With r²SCAN+U, we obtain for Ni1 O6 V2 (#2) a mass per unit volume of 4.36 g cm⁻³ and an E$_{hull}$ (compound itself excluded from the hull) of 0 meV per atom.
Calculations on RbKHf4Sb4ON (P4/mmm) with DFT (r2SCAN) yield a mass per unit volume of 7.12 g cm⁻³, an E$_{hull}$ (compound itself excluded from the hull) of 29 meV per atom, a cohesive energy of 4.94 eV atom⁻¹ and an electronic DOS g(E$_{F}$) of 0.23 per eV per atom.
With DFT (r2SCAN), we obtain for As3 O9 Sb1 (#9) a mass per unit volume of 4.21 g cm⁻³ and a cohesive energy of 4.04 eV atom⁻¹.
With DFT (r2SCAN), we obtain for SmNi4Sn2 (I4/mcm) a mass per unit volume of 9.10 g cm⁻³, an E$_{hull}$ (compound itself excluded from the hull) of -3 meV per atom and an electronic DOS g(E$_{F}$) of 0.58 per eV per atom.
Calculations on Bi1 Nb2 Zr1 (#129) with DFT (r2SCAN) yield a mass per unit volume of 8.83 g cm⁻³, an E$_{hull}$ (compound itself excluded from the hull) of 163 meV per atom, a cohesive energy of 5.29 eV atom⁻¹ and an electronic DOS g(E$_{F}$) of 0.94 per eV per atom.
Calculations on SrBiCuS3 (Pnma) with DFT (r2SCAN) yield a mass per unit volume of 5.54 g cm⁻³ and a cohesive energy of 3.86 eV atom⁻¹.
With DFT (r2SCAN), we obtain for Th2TaVN6 (P21/c) a mass per unit volume of 10.49 g cm⁻³, an E$_{hull}$ (compound itself excluded from the hull) of 47 meV per atom and a cohesive energy of 6.88 eV atom⁻¹.
With DFT (r2SCAN), we obtain for Mg3 S4 Zn1 (#215) a mass per unit volume of 2.53 g cm⁻³, an E$_{hull}$ (compound itself excluded from the hull) of 35 meV per atom and a cohesive energy of 3.77 eV atom⁻¹.
Calculations on Ca1 N2 Pb1 (#166) with r²SCAN+rVV10 yield a mass per unit volume of 8.03 g cm⁻³, an E$_{hull}$ (compound itself excluded from the hull) of 337 meV per atom and a cohesive energy of 3.92 eV atom⁻¹.
Calculations on Ni3 P1 Si5 (#156) with DFT (r2SCAN) yield a mass per unit volume of 4.85 g cm⁻³, a cohesive energy of 4.79 eV atom⁻¹ and an electronic DOS g(E$_{F}$) of 0.306 per eV per atom.
Calculations on Be15Sc2Ge15N32 (P1) with r²SCANh yield a mass per unit volume of 4.85 g cm⁻³.
With DFT (r2SCAN), we obtain for TiVN (P4/nmm) a mass per unit volume of 5.69 g cm⁻³, an E$_{hull}$ (compound itself excluded from the hull) of -23 meV per atom, a cohesive energy of 6.06 eV atom⁻¹ and an electronic DOS g(E$_{F}$) of 0.43 per eV per atom.